Simulation summary

Formula & Space group & Method & Remark & Calculated E_gap [eV] & measured \\
\hline
Li8PdO6 & R-3 & HSE06 & - & 3.52 & - \\
Hf2CP & R-3m & r2SCAN & - & 0.00 & - \\
Sm2GeB2O8 & Pbcn & r2SCAN & 4f levels left out & 5.50 & - \\
TiMnRhGe & F-43m & r2SCAN & - & 0.40 & - \\
pyrochlore Hg2Ni2OF6 & - & HSE06 & - & 2.10 & - \\
K3LiP2O7 & C2221 & GW (G₀W₀@r²SCAN) & - & 8.70 & - \\
K4Tl3ScO8 & R-3m & HSE06 & - & 2.26 & - \\
Ba2LaGaTe5 & P-1 & HSE06 & - & 1.65 & - \\
Ca2(OH)2BrCl & P3m1 & r2SCAN & - & 5.19 & - \\
BaBi2O6 & P-31m & HSE06 & - & 2.82 & optical gap = 2.6 eV (diffuse reflectance) \\
MgAg2Ga & P63/mmc & r2SCAN & - & 0.00 & - \\
ZrPd9Te2 & P4/mmm & HSE06 & - & 0.00 & - \\
Ba2VN3 & Cmce & HSE06 & - & 2.40 & - \\
C7H14CdN2O11P2 & P-1 & HSE06 & - & 3.75 & - \\
Ca8Cu2Zn & Cm & r2SCAN & - & 0.00 & - \\
Ta2VSe4 & C2/m & HSE06 & - & 0.00 & - \\
GeV2O6 & P-1 & GW (G₀W₀@HSE06) & - & 2.25 & - \\
MgZnF4 & Pnc2 & HSE06 & - & 7.31 & - \\
La2Ag2O2TeSe & P4mm & GW (G₀W₀@r²SCAN) & - & 2.25 & - \\
Tl3MoBr7 & Cm & HSE06 & - & 0.25 & - \\
Ag2Au8In3 & C2/m & r2SCAN & - & 0.00 & - \\
AuAlS2 & Cmme & HSE06 & - & 3.06 & - \\
Hf4NiAuP2 & Pm & r2SCAN & - & 0.00 & - \\
hexagonal perovskite Ba5Ta4O15 & - & GW (G₀W₀@r²SCAN) & - & 5.09 & optical gap = 3.97 eV (hexagonal layered perovskite, powder, 298 K, UV-vis diffuse reflectance) \\